DFT results

Within MACE-MPA-0 (machine-learned potential), WAlB₄ (P6/mmm, no. 191) is found to have a c44 of 42.27 GPa, a Poisson's ratio (Hill) of 0.356, a polycrystalline P-wave velocity of 7.620 km s⁻¹, an isotropic aggregate VS of 3.601 km s⁻¹ and a θD from the mean sound velocity of 584.8 K.
CaPdTe (P6̄m2, no. 187) was studied in PET-MAD-S 1.6 (machine-learned potential), where its c44 equals 18.79 GPa, its Poisson's ratio (Hill) equals 0.318, its polycrystalline P-wave velocity equals 4.079 km s⁻¹, its isotropic aggregate VS equals 2.106 km s⁻¹ and its θD from the mean sound velocity equals 241.3 K.
HfPtPd₂ (P4/mmm, no. 123) was studied in PET-OMAD-S (machine-learned potential), where its c44 equals 114.0 GPa, its Poisson's ratio (Hill) equals 0.286, its polycrystalline P-wave velocity equals 4.573 km s⁻¹, its isotropic aggregate VS equals 2.501 km s⁻¹ and its θD from the mean sound velocity equals 332.6 K.
MgHgS₂ (R3̄m, no. 166) was studied in SG4, where its c44 equals -1.12 GPa.
CdHfSb (P4/nmm) was studied in PET-OMat-S (machine-learned potential), where its c44 equals 32.15 GPa, its Poisson's ratio (Hill) equals 0.314, its polycrystalline P-wave velocity equals 3.361 km s⁻¹, its isotropic aggregate VS equals 1.751 km s⁻¹ and its θD from the mean sound velocity equals 202.2 K.
Sr₂PtZn₃ (R3̄m, no. 166) was studied in MACE-MPA-0 (machine-learned potential), where its c44 equals 23.87 GPa, its Poisson's ratio (Hill) equals 0.316, its polycrystalline P-wave velocity equals 3.322 km s⁻¹, its isotropic aggregate VS equals 1.723 km s⁻¹ and its θD from the mean sound velocity equals 207.3 K.
La₃ZnCd₂ (P4/mmm, no. 123) was studied in PET-MAD-S 1.6 (machine-learned potential), where its c44 equals 21.05 GPa, its Poisson's ratio (Hill) equals 0.397, its polycrystalline P-wave velocity equals 2.933 km s⁻¹, its isotropic aggregate VS equals 1.211 km s⁻¹ and its θD from the mean sound velocity equals 133.2 K.
kesterite Ag₂ZnSnTe₄ was studied in SOGGA, where its c44 equals 21.90 GPa, its Poisson's ratio (Hill) equals 0.353, its polycrystalline P-wave velocity equals 3.369 km s⁻¹, its isotropic aggregate VS equals 1.607 km s⁻¹ and its θD from the mean sound velocity equals 171.8 K.